Calculated properties

| compound | symmetry | system | method | formation energy from the elements [eV per atom] |
|---|---|---|---|---|
| Cd<sub>31</sub>Te<sub>32</sub> | P-43m | non-spin-polarized | r2SCAN | -0.5 |